* interstitial-mechanism diffusion of B along the Σ3 (111)/[1-10] symmetric tilt grain boundary of RuAl (CsCl type): DFT (PBEsol) (remark: not checked against measurements; some host atoms leave their sites in the lowest form) migration barrier (along [1-10]) 0.96 eV, migration barrier (along [11-2]) 0.96 eV, migration barrier in the easiest direction minus the bulk's -0.41 eV, migration barrier in the easiest direction minus the bulk's, plus the segregation energy -0.66 eV
* reaction H2* → 2 H* on Si-terminated tetragonal WSi2(112) precovered with 14.5 Si per nm², supercell area of 1.24 nm²: harmonic transition-state theory on rev-vdW-DF2 (remark: this method missed its lab check on clean surfaces' barriers; the surface itself rearranges; the layer rearranges into a lower form than its reference; an adsorbed state may be short-lived; the search may have missed a lower arrangement of the layer) log10 of the forward rate constant in s⁻¹ (200 °C) 4.2, log10 of the forward rate constant in s⁻¹ (300 °C) 5.0, log10 of the forward rate constant in s⁻¹ (400 °C) 5.6